Calculated properties

Formula  Space group  System  Theory  Remark  Result
Au3AgIn (11-20)  P3m1, no. 156  6.9 Å thin film  DFT (PBE)  doubtful  distance between the film's outermost nuclei 5.065 Å
Rb4HCl3 (110)  P4/mmm, no. 123  12.9 Å thin film  DFT (PBEsol)  -  distance between the film's outermost nuclei 9.795 Å; shortest distance between two atoms 2.905 Å
LiMgH3  R3c  (11-20) surface, 7.4 Å film  DFT (PBE)  -  distance between the film's outermost nuclei 7.021 Å; shortest distance between two atoms 1.809 Å
CaMnFeAs2 (100)  I-4m2, no. 119  3.8 Å thin film  DFT (PBEsol)  doubtful  distance between the film's outermost nuclei 4.019 Å; shortest distance between two atoms 2.274 Å
CuAlH4  Cmmm  (100) surface, 11.8 Å film  DFT (PBE)  -  distance between the film's outermost nuclei 11.52 Å; shortest distance between two atoms 1.668 Å
fluorite-type lutetium dihydride (110)  -  3.5 Å thin film  DFT (PBE)  -  distance between the film's outermost nuclei 2.039 Å; shortest distance between two atoms 2.095 Å
diaspore-type HGaO2 (010)  -  4.5 Å thin film  DFT (PBEsol)  -  distance between the film's outermost nuclei 5.316 Å; shortest distance between two atoms 1.004 Å
fluorite cadmium fluoride (111)  -  15.6 Å thin film  r2SCAN meta-GGA  doubtful  distance between the film's outermost nuclei 14.09 Å
alpha-quartz silica (0001)  P3221, no. 154  11.0 Å thin film  DFT (PBE)  -  distance between the film's outermost nuclei 10.31 Å; shortest distance between two atoms 1.533 Å
Y2CH2 (11-20)  P-3m1, no. 164  7.3 Å thin film  DFT (PBEsol)  -  distance between the film's outermost nuclei 5.353 Å; shortest distance between two atoms 2.123 Å
TaVH (010)  Cm, no. 8  6.4 Å thin film  DFT (PBEsol)  -  distance between the film's outermost nuclei 5.411 Å; shortest distance between two atoms 1.744 Å
Li4PH (001)  I41/a, no. 88  6.0 Å thin film  r2SCAN meta-GGA  -  distance between the film's outermost nuclei 4.575 Å; shortest distance between two atoms 1.816 Å
lead fluoride (111)  Fm-3m, no. 225  13.6 Å thin film  DFT (PBEsol)  -  distance between the film's outermost nuclei 11.53 Å
H2Cd2O2BrCl  P3m1  (11-20) surface, 7.4 Å film  DFT (PBEsol)  -  distance between the film's outermost nuclei 6.755 Å; shortest distance between two atoms 0.979 Å
orthorhombic strontium hydride (001)  -  7.2 Å thin film  r2SCAN meta-GGA  -  distance between the film's outermost nuclei 5.819 Å; shortest distance between two atoms 2.385 Å
C14 Laves phase NbFe2 (10-10)  P63/mmc, no. 194  8.1 Å thin film  DFT (PBEsol)  doubtful  distance between the film's outermost nuclei 6.863 Å
zirconium cobalt hydride (100)  Cmcm, no. 63  3.5 Å thin film  DFT (PBE)  -  distance between the film's outermost nuclei 2.229 Å; shortest distance between two atoms 1.646 Å
PTaC2 (11-20)  R3m, no. 160  6.1 Å thin film  DFT (PBEsol)  -  distance between the film's outermost nuclei 4.670 Å
trigonal Te  P3121  (0001) surface, 13.9 Å film  DFT (PBE)  -  distance between the film's outermost nuclei 11.18 Å
SrBaH4 (101)  P4/mmm, no. 123  14.1 Å thin film  DFT (PBE)  -  distance between the film's outermost nuclei 12.21 Å; shortest distance between two atoms 2.522 Å
alpha-magnesium hydride (100)  -  9.0 Å thin film  DFT (PBE)  -  distance between the film's outermost nuclei 8.781 Å; shortest distance between two atoms 1.880 Å
BaPbH6 (11-20)  R-3m, no. 166  3.6 Å thin film  DFT (PBEsol)  -  distance between the film's outermost nuclei 2.604 Å; shortest distance between two atoms 1.926 Å
calcium nitride hydride (11-20)  P-3m1, no. 164  3.5 Å thin film  DFT (PBE)  -  distance between the film's outermost nuclei 1.565 Å; shortest distance between two atoms 2.194 Å
rutile germanium dioxide (001)  -  5.8 Å thin film  DFT (PBEsol)  doubtful  distance between the film's outermost nuclei 5.818 Å